Simulation summary

When NbMoCr2C2 (P4mm) is calculated with OFR2, the density of electronic states g(E) within roughly 0.4 eV on either side of the Fermi level is 0.650 states/eV per atom.
When monoclinic AuSbSn₃ (P2₁/c) is calculated with DFT (PBEsol), the density of electronic states g(E) within roughly 0.4 eV on either side of the Fermi level is 0.441 states/eV per atom, the Hill-averaged shear modulus GH is 14.03 GPa, the aggregate Young's modulus Y (VRH) is 38.72 GPa, the ν_VRH is 0.380, the aggregate compressional wave velocity VP is 2.941 km/s and the aggregate shear-wave velocity VS is 1.292 km/s.
We ran r2SCAN meta-GGA on a neutral vacant S site (next to 2 Sn and 1 Ti) in a sheet of S₈Sn₂TaTi (36-atom supercell) and found that its density of electronic states g(E) within roughly 0.4 eV on either side of the Fermi level is 0.135 states/eV per atom.
When rhombohedral AlCTi₃ (R3̄m) is calculated with HSE03, the density of electronic states g(E) within roughly 0.4 eV on either side of the Fermi level is 0.514 states/eV per atom.
We ran SG4 on rhombohedral NbW₇ (R3̄m) and found that its density of electronic states g(E) within roughly 0.4 eV on either side of the Fermi level is 0.415 states/eV per atom.
We ran DFT (PBEsol) on a neutral vacant Ti site in tetragonal Co₃Ru₃TiW (P4mm) (32-atom supercell) and found that its density of electronic states g(E) within roughly 0.4 eV on either side of the Fermi level is 1.214 states/eV per atom.
We ran HSE06 hybrid DFT on orthorhombic GeRu₅Sc₆ (Immm) and found that its density of electronic states g(E) within roughly 0.4 eV on either side of the Fermi level is 0.311 states/eV per atom.
When a neutral vacant W site in rhombohedral Ta₃W (R3̄m) (32-atom supercell) is calculated with r2SCAN+SOC, the density of electronic states g(E) within roughly 0.4 eV on either side of the Fermi level is 1.042 states/eV per atom.